Computed values

Task: estimate the a dielectric-dependent hybrid+SOC result for the β-Al0.75In0.5Ga0.75O3/β-Al0.25In0.25Ga1.5O3 heterojunction on β-Al0.25In0.25Ga1.5O3(010).
Answer: conduction band discontinuity ΔE_c (positive if higher in β-Al0.25In0.25Ga1.5O3) -0.011 eV, computed band gap of β-Al0.75In0.5Ga0.75O3 4.956 eV and computed band gap of β-Al0.25In0.25Ga1.5O3 4.944 eV

Task: estimate the HSE06+SOC result for the In0.625Ga0.375As0.5625Sb0.4375/aluminum antimonide heterojunction on GaSb(001).
Answer: conduction band discontinuity ΔE_c (positive if higher in AlSb) 1.085 eV, valence band discontinuity ΔE_v (positive if higher in In0.625Ga0.375As0.5625Sb0.4375) 0.163 eV, computed band gap of In0.625Ga0.375As0.5625Sb0.4375 0.207 eV and computed band gap of AlSb 1.456 eV

Q: What does HSE06+SOC give for Al0.625Ga0.375As/AlAs0.25P0.75 on GaAs(001)?
A: The conduction band discontinuity ΔE_c (positive if higher in AlAs0.25P0.75) is -0.549 eV, the valence band discontinuity ΔE_v (positive if higher in Al0.625Ga0.375As) is 0.465 eV, the computed band gap of Al0.625Ga0.375As is 1.955 eV and the computed band gap of AlAs0.25P0.75 is 1.870 eV.

Q: What does HSE06+SOC give for the InAsP (P content 87.5%)/indium phosphide heterojunction on In0.875Ga0.125P(001)?
A: The conduction band discontinuity ΔE_c (positive if higher in InP) is 0.058 eV, the valence band discontinuity ΔE_v (positive if higher in InAs0.125P0.875) is 0.096 eV, the computed band gap of InAs0.125P0.875 is 1.246 eV and the computed band gap of InP is 1.400 eV.

Task: estimate the HSE06+SOC result for the GaAsSb (Sb content 43.75%)/GaAsSb (Sb content 25%) heterojunction on InP(001).
Answer: conduction band discontinuity ΔE_c (positive if higher in GaAs0.75Sb0.25) -0.142 eV, valence band discontinuity ΔE_v (positive if higher in GaAs0.5625Sb0.4375) 0.051 eV, computed band gap of GaAs0.5625Sb0.4375 0.690 eV and computed band gap of GaAs0.75Sb0.25 0.600 eV

Q: What does HSE06+SOC give for the In0.25Al0.75As0.9375P0.0625/Al0.1875Ga0.8125As0.8125P0.1875 heterojunction on GaAs(001)?
A: The conduction band discontinuity ΔE_c (positive if higher in Al0.1875Ga0.8125As0.8125P0.1875) is 0.076 eV, the valence band discontinuity ΔE_v (positive if higher in In0.25Al0.75As0.9375P0.0625) is -0.199 eV, the computed band gap of In0.25Al0.75As0.9375P0.0625 is 1.807 eV and the computed band gap of Al0.1875Ga0.8125As0.8125P0.1875 is 1.684 eV.

Task: estimate the HSE06+SOC result for In0.625Ga0.375P/In0.1875Ga0.8125P on GaAs(110).
Answer: conduction band discontinuity ΔE_c (positive if higher in In0.1875Ga0.8125P) 0.166 eV, valence band discontinuity ΔE_v (positive if higher in In0.625Ga0.375P) -0.015 eV, computed band gap of In0.625Ga0.375P 1.761 eV and computed band gap of In0.1875Ga0.8125P 1.911 eV

Task: estimate the HSE06+SOC result for Al0.1875Ga0.8125As0.9375Sb0.0625/GaAs on GaAs(001).
Answer: conduction band discontinuity ΔE_c (positive if higher in GaAs) -0.106 eV, valence band discontinuity ΔE_v (positive if higher in Al0.1875Ga0.8125As0.9375Sb0.0625) 0.009 eV, computed band gap of Al0.1875Ga0.8125As0.9375Sb0.0625 1.401 eV and computed band gap of GaAs 1.304 eV

Q: What does a dielectric-dependent hybrid+SOC give for the strontium hafnate/K0.5Ag0.5NbO3 heterojunction on SrSnO3(001) (remark: this method failed a lab check: barrier for electrons)?
A: The conduction band discontinuity ΔE_c (positive if higher in K0.5Ag0.5NbO3) is -2.871 eV.

Q: What does a dielectric-dependent hybrid+SOC give for PbSn0.75Ti0.25O3/SrZr0.25Sn0.75O3 on PrScO3(001) (remark: this method failed a lab check: barrier for electrons)?
A: The conduction band discontinuity ΔE_c (positive if higher in SrZr0.25Sn0.75O3) is 0.859 eV.

Q: What does a dielectric-dependent hybrid+SOC give for the β-(Al0.375Ga0.625)2O3/β-AlGaO3 heterojunction on β-(Al0.375Ga0.625)2O3(001)?
A: The conduction band discontinuity ΔE_c (positive if higher in β-AlGaO3) is 0.277 eV, the computed band gap of β-(Al0.375Ga0.625)2O3 is 5.937 eV and the computed band gap of β-AlGaO3 is 6.276 eV.

Task: estimate the HSE06+SOC result for the InGaAs (In content 75%)/Al0.9375Ga0.0625As0.3125Sb0.6875 heterojunction on In0.75Ga0.25As(001).
Answer: conduction band discontinuity ΔE_c (positive if higher in Al0.9375Ga0.0625As0.3125Sb0.6875) 1.189 eV, valence band discontinuity ΔE_v (positive if higher in In0.75Ga0.25As) -0.144 eV, computed band gap of In0.75Ga0.25As 0.423 eV and computed band gap of Al0.9375Ga0.0625As0.3125Sb0.6875 1.469 eV